Computed values

With r²SCAN, we obtain for ScGa<sub>2</sub>RhO<sub>6</sub> (P-1, #2) a density of 5.59 g/cm³, an energy above competing phases of 31 meV/atom and a cohesive energy of 5.43 eV/atom.

Calculations on Ca3SnI2 (P3112) with r2SCAN+rVV10 yield a density of 3.96 g/cm³ and a cohesive energy of 3.42 eV/atom.

With r2SCAN+rVV10, we obtain for WSe<sub>2</sub> (C2/m, #12) a density of 8.87 g/cm³, an energy above competing phases of 96 meV/atom, a cohesive energy of 5.12 eV/atom and a states at Fermi level of 0.14 per eV per atom. In experiments on WSe2 (P63/mmc), the density is 9.2 g/cm³ and the cohesive energy is 5.13 eV per atom (heats of formation).

Calculations on Hf<sub>2</sub>MoTe<sub>2</sub> (I4/mmm, #139) with optB86b-vdW yield a density of 10.20 g/cm³, an energy above competing phases of 35 meV/atom and a states at Fermi level of 0.50 per eV per atom.